When orthorhombic Ca3Mg2Zn (#63) is calculated with r²SCAN, the net magnetic moment is 0.08 μB/atom.

We ran r²SCAN on trigonal EuSiTeO6 (#149) and found that its net magnetic moment is 0.00 μB/atom.

When CaMgCoF6 (P-31c) is calculated with r2SCAN+U, the net magnetic moment is 0.33 μB/atom.

When monoclinic Sr2ScRuO6 (#12) is calculated with r²SCAN, the net magnetic moment is 0.00 μB/atom.